First-principles data

Calculations on the sulfur-sulfur pair (S_C–S_C) in diamond (carbon) (charge 0, atom: S with 1 S at 1.63 Å and 3 C at 1.72 Å, part of the defect) with r²SCAN ΔSCF (remark: such values missed their lab check, which had only other elements; one k-point can split like atoms by about 0.3 eV) yield a S 2p binding energy minus that of sulfur substituting for carbon in charge state +2 of -5.23 eV, an initial-state component of the S 2p XPS chemical shift, referenced to sulfur substituting for carbon in the +2 charge state of -5.07 eV and a final-state component of the S 2p CLS (vs. S_C with q = +2) of -0.16 eV.
Calculations on a vacancy of S in zinc-blende ZnS in F-43m (charge 0, atom: S with 4 Zn at 2.26 to 2.36 Å, 3.8 Å from the defect) with r²SCAN ΔSCF (remark: such values missed their lab check, which had only other elements) yield a S 2p core-level shift relative to the perfect crystal of 0.21 eV, an initial-state contribution to the S 2p core-level shift relative to the perfect crystal of 0.22 eV and a final-state term of the S 2p CLS (referenced to the defect-free bulk) of -0.01 eV.
Calculations on Be on Ga's site next to S on As's site in zinc-blende GaAs in F-43m (charge 0, atom: S with 1 Be at 2.29 Å and 3 Ga at 2.47 Å, part of the defect) with HSE06 ΔSCF on r²SCAN geometries (remark: such values missed their lab check, which had only other elements; one k-point can split like atoms by about 0.3 eV) yield a S 2p binding energy minus that of sulfur substituting for arsenic in charge state +1 of -0.29 eV.
With HSE06 ΔSCF on HSE06+D3(BJ) geometries, we obtain for an S atom (bonded to 3 Mo at 2.35 to 2.36 Å; 3.1 Å from the defect's centre; 1.5 Å into the monolayer MoS2 from the other interface) at an S vacancy (charge 0; 1.6 Å into the monolayer MoS2 from the interface) in a stack of amorphous Al2O3 on monolayer MoS2 (remark: atoms' shifts narrowly missed their lab check; one small model of the interface) a ΔBE S 2p vs. the mean reference line in pristine monolayer MoS2 of 0.04 eV.
Calculations on the fluorine-sulfur pair (F_i–S_Ge) in diamond-cubic germanium (at the measured lattice, charge +1, atom: S with 4 Ge at 2.45 to 3.00 Å, part of the defect) with HSE06 ΔSCF on r²SCAN geometries (remark: such values missed their lab check, which had only other elements; one k-point can split like atoms by about 0.3 eV) yield a S 2p binding energy minus that of sulfur substituting for germanium in charge state 0 of 0.66 eV.
Calculations on S on P's site next to a vacancy of Ga in zinc-blende GaP in F-43m (charge -2, atom: S with 3 Ga at 2.35 Å, part of the defect) with HSE06 ΔSCF on r²SCAN geometries (remark: such values missed their lab check, which had only other elements; one k-point can split like atoms by about 0.3 eV) yield a S 2p binding energy minus that of sulfur substituting for phosphorus in charge state +1 of -1.47 eV.